Calculated properties

Ag2GaBSe4 (space group I-4); r2SCAN meta-GGA; calculated least direct gap 1.37 eV
monoclinic Al<sub>4</sub>Bi<sub>2</sub>Ge<sub>2</sub>Mn<sub>13</sub>O<sub>28</sub> (space group C2/m); r2SCAN+U; calculated least direct gap 0.69 eV
tetragonal Ag<sub>2</sub>GeHgS<sub>4</sub> (space group I-42m); HSE06 hybrid DFT; calculated least direct gap 1.23 eV
rhombohedral calcium platinum oxide Ca<sub>4</sub>PtO<sub>6</sub> (space group R-3c); HSE06 hybrid DFT; calculated least direct gap 4.20 eV
Rb2Ca2(SO4)3 (space group P213); HSE06 hybrid DFT; calculated least direct gap 7.33 eV
rhombohedral zinc hexafluorotitanate (space group R-3); r2SCAN0; calculated least direct gap 7.86 eV; density 3.61 g/cm³; energy above competing phases -57 meV/atom
monoclinic bismuth indium sulfide BiInS<sub>2</sub> (space group P2<sub>1</sub>/c); HSE06 hybrid DFT; calculated least direct gap 1.45 eV; density 5.87 g/cm³; energy above competing phases 112 meV/atom
tetragonal thallium barium tin telluride Tl<sub>2</sub>BaSnTe<sub>4</sub> (space group I-42m); HSE06 hybrid DFT; calculated least direct gap 1.00 eV; calculated band gap with spin-orbit coupling 0.70 eV
hexagonal barium tin oxide BaSn<sub>3</sub>O<sub>4</sub> (space group P-62c); r2SCAN meta-GGA; calculated least direct gap 2.18 eV
tetragonal AgAsGa<sub>2</sub>Se<sub>2</sub> (space group I-4m2); HSE06 hybrid DFT; calculated least direct gap 0.92 eV; calculated band gap with spin-orbit coupling 0.83 eV
tetragonal sodium zinc oxide Na<sub>2</sub>Zn<sub>2</sub>O<sub>3</sub> (space group P4<sub>3</sub>2<sub>1</sub>2); HSE06 hybrid DFT; calculated least direct gap 2.91 eV; density 4.16 g/cm³; energy above competing phases -17 meV/atom
orthorhombic potassium palladium sulfide K<sub>2</sub>PdS<sub>2</sub> (space group Immm); HSE06 hybrid DFT; calculated least direct gap 2.79 eV; calculated band gap with spin-orbit coupling 2.24 eV